compound	space group	case	theory	remark	result	expt.
Au2TbSi2	I4/mmm	-	DFT (PBEsol)	-	average DOS within approximately ±0.2 eV of the Fermi level 1.531 states/eV per atom; spin polarization near the Fermi level -83.64 %; largest atomic spin magnetic moment 5.794 μB	ordered moment = 8.7 μB (for Tb)
Al8Rh	I4/mmm	(100) facet, film thickness 8.4 Å	r2SCAN meta-GGA	-	mean nearest-neighbour distance 2.674 Å; extent of the slab's atomic coordinates along the surface normal 6.840 Å; minimum atomic pair distance r_min 2.627 Å	-
Ni7Fe5	C2/m	(100) facet, film thickness 5.3 Å	EAM (force field)	-	specific surface energy 1.7 J/m²	-
Ga2Os	Fddd	(001) facet, film thickness 8.7 Å	WC	-	vacuum work function 4.6 eV	-
TaMg2N3	Cmc21	(100) facet, film thickness 10.1 Å	HSE06 hybrid DFT	-	theoretical E_gap 3.8 eV	-
SrCoSi	P4/nmm	neutral Co vacancy, 24-atom cell, from the pure elements	r2SCAN meta-GGA	-	formation energy E_f 1.4 eV	-
La3Rh2PtSn3	P-62m	-	SevenNet-0 (machine-learned potential)	-	bulk modulus B 94 GPa	-
In5PtCa	P4/mmm	Co atom occupying a Pt lattice site (Co_Pt), sublattice concentration 1/4	r2SCAN meta-GGA	-	substitutional energy 1.9 eV	-
In2FeS4	I-42m	neutral missing Fe atom (V_Fe), 35-site supercell	HSE06 hybrid DFT	-	net μ_spin per cell 18 μB; largest atomic spin magnetic moment 3.682 μB	-
AuBi2Te	R-3m	(11-20) surface, 8.3 Å film	PET-OMat-S (machine-learned potential)	-	specific surface energy 0.4 J/m²	-
Fe4Pt3Pd2	C2/m	(001) surface, 15.3 Å film	DFT (PBEsol)	-	specific surface energy 2.4 J/m²	-
CuCo3	R-3m	(11-20) facet, film thickness 7.4 Å	AM05	doubtful: it includes the strain energy of another functional's geometry	specific surface energy 2.9 J/m²	-
AgPdSr2	P4/mmm	Mg atom occupying a Sr lattice site (Mg_Sr), sublattice concentration 1/16	DFT (PBEsol)	-	substitutional energy 0.3 eV	-
Ta2IrGa3	P63/mmc	neutral Ga vacancy, 36-atom cell	r²SCAN+SOC	doubtful: the average over energy may be far from the value at the Fermi level itself, and can even change the other way	average DOS within approximately ±0.4 eV of the Fermi level 0.488 states/eV per atom	-
Sn2CaO3	Pnma	-	r²SCAN+D3(BJ)	-	unit-cell parameter a 5.724 Å; lattice parameter b 13.96 Å; cell length c 5.391 Å	-
ordered CuIn0.5Ga0.5Se2	I-4	-	HSE06 hybrid DFT	-	bulk modulus B 26 GPa	-
ReTl2Cl2Br4	C2/m	(110) facet, film thickness 11.5 Å	optB86b-vdW	not the ground state; doubtful: it includes the strain energy of another functional's geometry	specific surface energy 0.2 J/m²	-
Al5RuW2	P4/mmm	Sn atom occupying an Al lattice site (Sn_Al) (next to 8 Al and 4 W), sublattice concentration 1/20	r²SCAN+SOC	-	average DOS within approximately ±0.4 eV of the Fermi level 0.547 states/eV per atom	-
Fe5B2Si	Fmmm	-	optB88-vdW	-	average DOS within approximately ±0.4 eV of the Fermi level 0.947 states/eV per atom; spin polarization near the Fermi level -40.23 %; largest atomic spin magnetic moment 1.798 μB	-
PtRh2Ir	R-3m	(11-20) facet, film thickness 5.4 Å	r2SCAN meta-GGA	-	mean nearest-neighbour distance 2.564 Å; extent of the slab's atomic coordinates along the surface normal 3.941 Å; minimum atomic pair distance r_min 2.519 Å	-
RhZnYGe2	I-4m2	-	SevenNet-0 (machine-learned potential)	-	mean atomic volume 18 Å³/atom	-
NbCrCa2O6	P21/c	(010) facet, film thickness 11.0 Å	PET-OMat-S (machine-learned potential)	not the ground state	specific surface energy 1.2 J/m²	-
Ni2Co4Ru	I4mm	neutral missing Ru atom (V_Ru), 35-site supercell	r²SCAN+rVV10	-	average DOS within approximately ±0.4 eV of the Fermi level 0.922 states/eV per atom; spin polarization near the Fermi level -54.98 %; net μ_spin per cell 49.93 μB; largest atomic spin magnetic moment 2.113 μB	-
Ga9Ni2Sr	P6/mmm	In atom occupying a Ga lattice site (In_Ga) (2-fold site), sublattice concentration 1/18	PET-OMAD-S (machine-learned potential)	doubtful: the cell's symmetry or starting geometry may have kept it from a lower structure	substitutional energy 0.7 eV	-